compound & symmetry & case & method & computed energy band gap [eV] & measured \\
\hline
PdCoY$_2$C & C2/m, No. 12 & - & OFR2 & 0.00 & - \\
CrRh3 & P63/mmc & - & DFT-LDA & 0.00 & - \\
trigonal Na3ScBr6 (0001) surface & P-31c, #163 & d_slab = 12.9 Å & HSE12 & 5.43 & - \\
Bi$_3$AuNi & P2$_1$/m, No. 11 & - & HSE06 hybrid DFT & 0.00 & - \\
Ti2Ga5 & P4/mbm & (100) surface, 9.0 Å film & HSE06 hybrid DFT & 0.00 & - \\
HgSe & Pmmn & (100) surface, 10.8 Å film & DFT-LDA & 0.46 & bulk HgSe (F-43m): band gap 0.0 eV (zero-gap material) \\
β-molybdenum digermanide & - & - & SCAN+rVV10 & 0.00 & MoGe2 (phase not stated): band gap 0 eV (metallic, no gap) \\
In$_5$Pt(100) slab & I4/mcm, No. 140 & film thickness 3.5 Å & HISS & 0.00 & - \\
rubidium hexachlorohafnate & R$\bar{3}$, No. 148 & - & N12-SX & 5.56 & - \\
AlPtLi$_2$(110) slab & F$\bar{4}$3m, No. 216 & film thickness 12.7 Å & r2SCAN+SOC & 0.00 & - \\
lanthanum orthoantimonate & I4$_1$/a, No. 88 & - & optB88-vdW & 2.95 & - \\
GaLa$_4$Sb & C2/c, No. 15 & - & rev-vdW-DF2 & 0.00 & - \\
Al$_5$Co$_2$Ti & I4/mmm, No. 139 & - & DFT-LDA & 0.00 & - \\
NaLiZnSe2 & C2/m & (010) surface, 6.1 Å film & HSE06 hybrid DFT & 2.07 & - \\
Rh$_5$IrTi$_2$ & I4/mmm, No. 139 & - & WC & 0.00 & - \\
GaSc$_4$GeC$_2$(11$\bar{2}$0) slab & P$\bar{6}$m2, No. 187 & film thickness 6.5 Å & HSE06 hybrid DFT & 0.00 & - \\
Mo$_3$Ti & Immm, No. 71 & - & HSE06 hybrid DFT & 0.00 & - \\
CaS$_2$C$_2$O$_6$F$_6$ & R$\bar{3}$, No. 148 & nanosheet, 2-layer & HSEsol & 8.53 & - \\
strontium orthovanadate & C2, No. 5 & - & r2SCAN meta-GGA & 4.08 & Sr3V2O8 (rhombohedral, R-3m): optical gap 3.85 eV (fundamental absorption boundary, optical absorption) \\
Al$_2$Cu$_4$AgNi & R3m, No. 160 & - & HSE06 hybrid DFT & 0.00 & - \\
Ag$_3$KCl$_6$ & Cmmm, No. 65 & - & HLE17 & 0.00 & - \\
SrPdF6 & R-3m & (11-20) surface, 3.6 Å film & PBEsol+DMFT & 3.67 & - \\
AuSrP(11$\bar{2}$0) slab & P$\bar{6}$m2, No. 187 & film thickness 6.4 Å & HSE06 hybrid DFT & 0.49 & - \\
Al$_5$CuNi$_2$Ti$_2$(100) slab & P4/mbm, No. 127 & film thickness 17.4 Å & HSE06 hybrid DFT & 0.00 & - \\